1. AlN, Sc(Al)-N(i) associate, charge +2, spin 1/2, about Cs symmetry, nucleus: Al with 4 N at 1.85 to 1.95 Å, 4.49 Å from the atom with the most spin, mean of 2 alike: HSE06 (remark: the isotropic part lacks core polarization) smallest-magnitude principal component of A(²⁷Al) 1.84 MHz, intermediate-magnitude principal value of the ²⁷Al hyperfine tensor 1.97 MHz, ²⁷Al principal hyperfine constant A_ii (largest in magnitude) 3.44 MHz